Calculated properties

## Ta3Nb4C7 [R-3m], Ti substituting for Ta (site 2 of 2), 11.1% Ti
r2SCAN+SOC results
D(E) averaged from about 0.4 eV below to about 0.4 eV above E$_F$: 0.327 states/eV per atom

## Ca$_2$ZrPd$_9$ [P4/mmm, no. 123]
optB88-vdW results
D(E) averaged from about 0.4 eV below to about 0.4 eV above E$_F$: 0.672 states/eV per atom

## TaNi$_5$ [F$\bar{4}$3m, no. 216]
WC results
D(E) averaged from about 0.4 eV below to about 0.4 eV above E$_F$: 0.912 states/eV per atom

## NbFeNi$_2$ [I4/mmm, no. 139], substitutional vanadium on the Nb site, 1 in 9
DFT-r2SCAN results
remark: doubtful
D(E) averaged from about 0.4 eV below to about 0.4 eV above E$_F$: 0.648 states/eV per atom
spin polarization near E$_F$: -42.82 %
net μ$_{spin}$ per cell: 19.51 Bohr magnetons
largest local magnetic moment (spin contribution): 2.633 Bohr magnetons